Formula & Theory & Remark & Result \\
\hline
non-crystalline Ge$_{0.25}$Sb$_{0.05}$Se$_{0.7}$ & r²SCAN with HSE06's shift & a learned potential made the glass; this method failed a lab check: Tauc gap, between like materials & theoretical E$_{g}$ (Tauc) 1.72 eV \\
non-crystalline Si$_{0.51}$Ba$_{0.35}$B$_{0.14}$O$_{1.58}$ & r²SCAN with HSE06's shift & a learned potential made the glass & theoretical E$_{g}$ (Tauc) 6.13 eV; index of refraction at 633 nm 1.624 \\
amorphous Zr60Al40 oxide & r²SCAN with HSE06's shift & a learned potential made the glass & theoretical E$_{g}$ (Tauc) 5.30 eV; index of refraction at 633 nm 2.035 \\
amorphous Hf68Al17Y15 oxide & r²SCAN with HSE06's shift & a learned potential made the glass & theoretical E$_{g}$ (Tauc) 5.66 eV; index of refraction at 633 nm 2.009 \\
non-crystalline lanthanum aluminum silicon oxynitride (Al/(La+Al+Si) = 0.09, Si/(La+Al+Si) = 0.06, N/(N+O) = 0.18) & r²SCAN with HSE06's shift & a learned potential made the glass & theoretical E$_{g}$ (Tauc) 3.34 eV; index of refraction at 633 nm 2.170 \\
non-crystalline Al$_{0.47}$Hf$_{0.29}$Si$_{0.24}$O$_{1.765}$ & r²SCAN with HSE06's shift & a learned potential made the glass & theoretical E$_{g}$ (Tauc) 6.02 eV; index of refraction at 633 nm 1.774 \\
non-crystalline Ge$_{0.16}$Te$_{0.84}$ & r²SCAN with HSE06's shift & a learned potential made the glass; this method failed a lab check: Tauc gap, between like materials & theoretical E$_{g}$ (Tauc) 0.576 eV \\
amorphous Al50Ca41Si9 oxynitride with 17% N & r²SCAN with HSE06's shift & a learned potential made the glass & theoretical E$_{g}$ (Tauc) 4.64 eV; index of refraction at 633 nm 1.777 \\
non-crystalline Zr$_{0.55}$Si$_{0.36}$Ta$_{0.09}$O$_{2.045}$ & r²SCAN with HSE06's shift & a learned potential made the glass & theoretical E$_{g}$ (Tauc) 5.31 eV; index of refraction at 633 nm 1.899 \\
amorphous Ti48Bi29Ga17Ta6 oxide & r²SCAN with HSE06's shift & a learned potential made the glass & theoretical E$_{g}$ (Tauc) 3.81 eV; index of refraction at 633 nm 2.334 \\
non-crystalline La$_{0.44}$Zr$_{0.26}$Al$_{0.24}$Hf$_{0.06}$O$_{1.66}$ & r²SCAN with HSE06's shift & a learned potential made the glass & theoretical E$_{g}$ (Tauc) 5.43 eV; index of refraction at 633 nm 2.002 \\
non-crystalline hafnium zirconium magnesium oxynitride (Zr/(Hf+Zr+Mg) = 0.11, Mg/(Hf+Zr+Mg) = 0.09, N/(N+O) = 0.35) & r²SCAN with HSE06's shift & a learned potential made the glass & theoretical E$_{g}$ (Tauc) 3.49 eV; index of refraction at 633 nm 2.345 \\
non-crystalline Y$_{0.6}$Hf$_{0.4}$O$_{1.7}$ & r²SCAN with HSE06's shift & a learned potential made the glass & theoretical E$_{g}$ (Tauc) 5.40 eV; index of refraction at 633 nm 2.038 \\
non-crystalline As$_{0.48}$Te$_{0.52}$ & r²SCAN with HSE06's shift & a learned potential made the glass; this method failed a lab check: Tauc gap, between like materials & theoretical E$_{g}$ (Tauc) 0.656 eV \\
non-crystalline Hf$_{0.36}$La$_{0.26}$Si$_{0.26}$Ti$_{0.12}$O$_{1.87}$ & r²SCAN with HSE06's shift & a learned potential made the glass & theoretical E$_{g}$ (Tauc) 4.49 eV; index of refraction at 633 nm 1.958 \\
non-crystalline silicon yttrium magnesium boron oxynitride (Y/(Si+Y+Mg+B) = 0.19, Mg/(Si+Y+Mg+B) = 0.18, B/(Si+Y+Mg+B) = 0.12, N/(N+O) = 0.18) & r²SCAN with HSE06's shift & a learned potential made the glass & theoretical E$_{g}$ (Tauc) 5.36 eV; index of refraction at 633 nm 1.726 \\
amorphous P30Si27Zn25Ba18 oxide & r²SCAN with HSE06's shift & a learned potential made the glass & theoretical E$_{g}$ (Tauc) 5.68 eV; index of refraction at 633 nm 1.615 \\
non-crystalline Al$_{0.42}$Te$_{0.58}$O$_{1.79}$ & r²SCAN with HSE06's shift & a learned potential made the glass & theoretical E$_{g}$ (Tauc) 4.04 eV; index of refraction at 633 nm 1.946 \\
amorphous B59Al41 oxide & r²SCAN with HSE06's shift & a learned potential made the glass & theoretical E$_{g}$ (Tauc) 6.88 eV; index of refraction at 633 nm 1.553 \\
non-crystalline Si$_{0.55}$Ca$_{0.2}$Zr$_{0.17}$B$_{0.08}$O$_{1.76}$ & r²SCAN with HSE06's shift & a learned potential made the glass & theoretical E$_{g}$ (Tauc) 6.04 eV; index of refraction at 633 nm 1.638 \\
non-crystalline Hf$_{0.88}$La$_{0.12}$O$_{1.94}$ & r²SCAN with HSE06's shift & a learned potential made the glass & theoretical E$_{g}$ (Tauc) 5.48 eV; index of refraction at 633 nm 2.083 \\
amorphous La45Al39Hf16 oxide & r²SCAN with HSE06's shift & a learned potential made the glass & theoretical E$_{g}$ (Tauc) 5.69 eV; index of refraction at 633 nm 1.929 \\
non-crystalline Ge$_{0.15}$As$_{0.34}$Se$_{0.51}$ & r²SCAN with HSE06's shift & a learned potential made the glass; this method failed a lab check: Tauc gap, between like materials & theoretical E$_{g}$ (Tauc) 1.49 eV \\
amorphous Al50Si26Nb24 oxide & r²SCAN with HSE06's shift & a learned potential made the glass & theoretical E$_{g}$ (Tauc) 4.75 eV; index of refraction at 633 nm 1.759 \\